r2SCAN gives CuBeP (copper beryllium phosphide) [P4/nmm, No. 129] an energy offset between the first and second valence bands of 0.00 eV.

r2SCAN+rVV10 predicts that Rb<sub>2</sub>Nb<sub>3</sub>Cl<sub>9</sub> (rubidium niobium chloride) [C2/m, No. 12] has an energy offset between the first and second valence bands of 0.82 eV.

r2SCAN+rVV10 predicts that PbS<sub>2</sub> (lead sulfide) [Pnnm, No. 58] has an energy offset between the first and second valence bands of 0.87 eV.

r2SCAN+rVV10 predicts that intermetallic Sr<sub>2</sub>HoPaBi<sub>4</sub> [P2/m, No. 10] has an energy offset between the first and second valence bands of 0.00 eV.

r2SCAN+rVV10 gives C<sub>14</sub>H<sub>11</sub>ClN<sub>2</sub>O [P-1, No. 2] an energy offset between the first and second valence bands of 0.02 eV.

r2SCAN+rVV10 gives C12H12ClFN2O3 [P-1] an energy offset between the first and second valence bands of 0.00 eV.

r2SCAN predicts that Na<sub>2</sub>AuP (sodium gold phosphide) [Cmcm, No. 63] has an energy offset between the first and second valence bands of 0.13 eV.

r2SCAN predicts that cotunnite HfO2 [Pnma] has an energy offset between the first and second valence bands of 0.00 eV.